First-principles data

DFT (PBEsol) predicts that NiCuIn4 (I422) (on the lattice of AgCuIn4) (remark: doubtful: the k-mesh, or the interpolation on it, may be too coarse) has a density of states within about 0.2 eV of the Fermi energy of 0.550 states/eV per atom.